First-principles data

Within HSE06, a neutral scandium monovacancy (next to 12 Al, 1 Hf and 3 Sc) in Sc3HfAl8 (space group P3m1) (periodic cell with 36 atoms) is found to have an average DOS within approximately ±0.4 eV of the Fermi level of 0.427 states/eV per atom.
Substitutional iron on the nickel site in NpNi2 (space group Fd-3m) (25% Fe-doped) was studied in PBEsol (remark: doubtful), where its average DOS within approximately ±0.4 eV of the Fermi level equals 1.912 states/eV per atom, its spin polarisation near the Fermi level equals 50.22 %, its net magnetic moment of the simulation cell (spin only) equals 5.391 Bohr magnetons and its maximum site-projected spin moment equals 2.825 Bohr magnetons.
Ge substituting for Ga in Rh3NiGa2 (space group P4/mmm) (1 in 8) was studied in PBEsol, where its average DOS within approximately ±0.4 eV of the Fermi level equals 0.851 states/eV per atom, its spin polarisation near the Fermi level equals -39.36 %, its net magnetic moment of the simulation cell (spin only) equals 5.358 Bohr magnetons and its maximum site-projected spin moment equals 0.781 Bohr magnetons.
Within HISS, Be substituting for Si in Hf3Si2 (space group P4/mbm) (1 in 12) is found to have an average DOS within approximately ±0.4 eV of the Fermi level of 0.499 states/eV per atom.